Simulation summary

| Formula | Space group | Method | Magnon stiffness [meV Å²] | Exchange stiffness constant A_ex [pJ/m] |
|---|---|---|---|---|
| MnFeSi2 | P4/mmm | r2SCAN | 684 | 4.5 |
| tetragonal FeTaSc2 | P4mm | r2SCAN | 1050 | 8.1 |